K2Ca2USe6 (space group C2/m)
functional: r2SCAN+rVV10
enthalpy of formation: -1.67 eV atom⁻¹

Tl₂NaKBr₈ (space group I4̄, tetragonal)
functional: r2SCAN+rVV10
enthalpy of formation: -1.01 eV atom⁻¹

AgTl₃I₅ (space group P6̄2c, hexagonal)
functional: r2SCAN+rVV10
enthalpy of formation: -0.57 eV atom⁻¹

AlRh₂Mg₄Si (space group P6̄m2, hexagonal)
functional: r2SCAN meta-GGA
enthalpy of formation: -0.54 eV atom⁻¹

TiCdGeO₅ (space group C2/c, monoclinic)
functional: r2SCAN meta-GGA
enthalpy of formation: -2.26 eV atom⁻¹

W₆Ti₇O₃₀ (space group P1, triclinic)
functional: r2SCAN+U
enthalpy of formation: -2.65 eV atom⁻¹

CaBa₃Si₂ (space group Ibam, orthorhombic)
functional: r2SCAN meta-GGA
enthalpy of formation: -0.45 eV atom⁻¹

ScMgKCl₆ (space group P3̄1c, trigonal)
functional: r2SCAN+rVV10
enthalpy of formation: -2.39 eV atom⁻¹

Dy(OH)2Cl (space group P21/m)
functional: r2SCAN+rVV10
enthalpy of formation: -2.38 eV atom⁻¹

In7GaSn4 (space group C2/m)
functional: r2SCAN meta-GGA
enthalpy of formation: 0.11 eV atom⁻¹

SnSiF₆ (space group Fm3̄m, cubic)
functional: r2SCAN meta-GGA
enthalpy of formation: -2.98 eV atom⁻¹

Sn₂Al₃AgY₃ (space group P6̄2m, hexagonal)
functional: r2SCAN meta-GGA
enthalpy of formation: -0.59 eV atom⁻¹

K8O4Br (space group C2/m)
functional: r2SCAN+rVV10
enthalpy of formation: -1.23 eV atom⁻¹

CdSbO₂F (space group P2₁/m, monoclinic)
functional: r2SCAN+rVV10
enthalpy of formation: -1.75 eV atom⁻¹

AgPtF4 (space group I4/mcm)
functional: r2SCAN meta-GGA
enthalpy of formation: -1.30 eV atom⁻¹

SrGa2O(BO3)2 (space group R32)
functional: r2SCAN meta-GGA
enthalpy of formation: -2.53 eV atom⁻¹

Ga₂SrBaSi₂ (space group P6₃/mmc, hexagonal)
functional: r2SCAN meta-GGA
enthalpy of formation: -0.56 eV atom⁻¹

DySBr (space group Pmmn, orthorhombic)
functional: r2SCAN+rVV10
enthalpy of formation: -2.31 eV atom⁻¹

Rh₆TiZr (space group P6₃/mmc, hexagonal)
functional: r2SCAN meta-GGA
enthalpy of formation: -0.66 eV atom⁻¹

AgNa₅As₂ (space group P6₃/mmc, hexagonal)
functional: r2SCAN+rVV10
enthalpy of formation: -0.46 eV atom⁻¹

Zn₃CuPd₆ (space group P2₁/m, monoclinic)
functional: r2SCAN meta-GGA
enthalpy of formation: -0.42 eV atom⁻¹

Ga₂NiZr₂ (space group C2/m, monoclinic)
functional: r2SCAN meta-GGA
enthalpy of formation: -0.65 eV atom⁻¹

NpSr₂Se₄ (space group Pbam, orthorhombic)
functional: r2SCAN+rVV10
enthalpy of formation: -2.05 eV atom⁻¹

Ta₃SeIBr₆ (space group P3m1, trigonal)
functional: r2SCAN+rVV10
enthalpy of formation: -0.99 eV atom⁻¹

SnGaAgTe₄ (space group I4̄, tetragonal)
functional: r2SCAN+rVV10
enthalpy of formation: -0.25 eV atom⁻¹

InPd₂Ca₅ (space group I4/mcm, tetragonal)
functional: r2SCAN meta-GGA
enthalpy of formation: -0.59 eV atom⁻¹

Fe₂Mg (space group P6₃/mmc, hexagonal)
functional: r2SCAN meta-GGA
enthalpy of formation: 0.15 eV atom⁻¹

TaLiRb₂Se₄ (space group Fddd, orthorhombic)
functional: r2SCAN+rVV10
enthalpy of formation: -1.30 eV atom⁻¹

Sm₃K₉Si₁₂O₃₂F₂ (space group P1̄, triclinic)
functional: r2SCAN meta-GGA
enthalpy of formation: -3.02 eV atom⁻¹

AgCs₃F₅ (space group P4/mbm, tetragonal)
functional: r2SCAN meta-GGA
enthalpy of formation: -2.40 eV atom⁻¹

KSrNpBr6 (space group P-31c)
functional: r2SCAN+rVV10
enthalpy of formation: -2.07 eV atom⁻¹

NaLaMgPoO6 (space group P21/m)
functional: r2SCAN meta-GGA
enthalpy of formation: -2.16 eV atom⁻¹